## intermediate in the gas-phase exchange of ligands between WF6 and BH3 to give WHF5 and BH2F, singlet state, old and new bonds both present
ωB97X-D3(BJ) results
S_rel (298 K, 1 bar, separated reactants as zero): -135.3 J/(mol K)
additional inter-reactant W–B bond distance: 2.60 Å
MBO of the extra W–B bond between the two reactants: 0.23
Hirshfeld charge of the first reactant fragment: 0.08 e

## gas-phase dissociative ionization e⁻ + Ti(NCO)(OMe)3 → Ti(NCO)(OMe)2⁺ + OCH3 + 2 e⁻
PBE0-D3(BJ)//ωB97X-D3(BJ) results
remark: not checked against measurements
thermodynamic threshold energy at 0 K: 11.07 eV